DFT results

Compound, Symmetry, System, Functional, Remark, Result
Ge6HfV6, No. 191, "molybdenum incorporated on the vanadium sublattice (Mo_V), 1 out of 18", MACE-MPA-0 (machine-learned potential), -, substitutional energy 0.6 eV
SrAu2Ga2Sn, P-3m1, "(11-20) surface, 4.5 Å film", HSE, -, theoretical bandgap 0.0 eV
Al5Mo2Ru, No. 123, -, HSE, -, mean density of states in a window of roughly ±0.4 eV centred on EF 0.471 states/eV per atom
Ge2NiRuTi2, No. 31, -, vdW-DF2, -, mean density of states in a window of roughly ±0.4 eV centred on EF 0.697 states/eV per atom
C6Si5Sn, No. 21, "boron incorporated on the carbon sublattice (BC) (next to 4 Si), 1 out of 12", PBEsol+D3(BJ), doubtful: it includes the strain energy of another functional's geometry, substitutional energy 1.9 eV
Cu4MnPd4 (100) surface, No. 139, 7.9 Å thick layer, HISS, -, theoretical bandgap 0.0 eV
Ru9Sb8Zn7, No. 225, "tin incorporated on the antimony sublattice (SnSb) (4-fold site), 1 out of 8", r²SCAN, -, mean density of states in a window of roughly ±0.4 eV centred on EF 0.700 states/eV per atom
WMo2NbC4, Imm2, -, GGA-PBEsol, -, mean density of states in a window of roughly ±0.4 eV centred on EF 0.411 states/eV per atom
AlGaGe2S6, No. 149, -, rev-vdW-DF2, -, formation energy from the elements -0.6 eV/atom
BaFe2O6Sr, No. 123, -, GGA-PBEsol, -, mean density of states in a window of roughly ±0.4 eV centred on EF 0.255 states/eV per atom; spin polarization P close to the Fermi level -26.72 %; largest on-site spin moment 2.861 μB
Ir2Pt, -, "slab model of the (010) surface, ca. 12 Å thick, outermost iridium exchanged for rhodium", GGA-PBEsol, -, ⟨dNN⟩ 2.660 angstrom; thickness between the outermost atoms 9.512 angstrom; first-neighbor distance from a substitutional site to the film's host atoms 2.626 angstrom
ordered PdIn0.5Ga0.5 (10-10) surface, No. 194, 10.8 Å thick layer, r²SCAN, -, E_vac − EF 4.4 eV